First-principles data

| compound | symmetry | system | theory | remark | result | lab value |
|---|---|---|---|---|---|---|
| monoclinic SnGe2Si7C2 | Cm | - | r²SCAN | - | mean atomic volume 17.7 Å3/atom | - |
| tetragonal Hf2GeSiO8 | I-4 | N dopant on an O site (N_O) (next to 1 Ge), doped with 6.25% nitrogen | GGA-PBE | - | M_tot per cell 1 Bohr magnetons; maximum spin magnetic moment on a single atom 0.517 Bohr magnetons | - |
| cubic PdHf2 | Fm-3m | neutral Pd-site vacancy (V_Pd), 24-atom cell, Hf-rich growth conditions | r²SCAN | - | formation energy E_f 2.87 eV | - |
| orthorhombic ScZr3Si4 | Imm2 | (100) slab, 9.5 Å thick film | rVV10 | doubtful: it includes the strain energy of another functional's geometry | surface energy 2.28 J/m^2 | - |
| rutile hafnium(IV) oxide | - | (001) slab, 8.1 Å thick film | PW91 | - | electron affinity (EA) 2.12 eV | HfO2 (phase not stated): electron affinity = 2.5 eV |
| orthorhombic Hf3Si3P8 | Imm2 | Zr dopant on a Hf site (Zr_Hf) (site 1 of 2), substituted fraction x = 1/6 | PET-OMAD-S (machine-learned potential) | - | substitutional energy -0.01 eV | - |
| C2Si | P3m1 | - | GFN1-xTB (tight binding) | - | calculated widest band gap in the vicinity of the Fermi level 2.059 eV; calculated electronic gap between occupied and empty levels 2.059 eV | - |
| CuAl2-type Ta2Ni | - | (101) slab, 7.5 Å thick film | DFT-LDA | - | average distance from each atom to its closest neighbor 2.486 Å; extent of the slab's atomic coordinates along the surface normal 5.938 Å; closest atom–atom distance 2.359 Å | - |